At the PBEsol on HSE06 bands with spin–orbit coupling level, tetragonal B3N2P (I-4m2) (-0.8% uniaxial strain along [110]) (remark: doubtful) shows a μ_p (∥ stress, 300 K) of 184.9 cm2/V·s.
At the PBEsol on HSE06 bands with spin–orbit coupling level, rhombohedral BInPSb (R3m) (-1.5% uniaxial strain along [0001]) (remark: doubtful) shows a μ_p (∥ stress, 300 K) of 400.2 cm2/V·s.